DFT results

clean AlN(10$\bar{1}$0) surface with an adsorbed Ni_3 cluster, putative global minimum, unreacted with the surface
functional: rev-vdW-DF2
remark: the same calculation in r2SCAN+rVV10 missed its lab check; the program warned about an electronic state; a cluster changed between flat and heaped in this method; the heaped form may be barely stable, or a saddle
E$_{bind}$ per atom, free-atom reference (positive = stable): 3.67 eV